DFT results

Compound, Space group, Method, abs(m_spin) on Mn (SOC) [μB], Absolute local spin moment on curium including SOC [μB]
BaMnCm2S5, I4/mcm, r²SCAN, 3.98, 6.50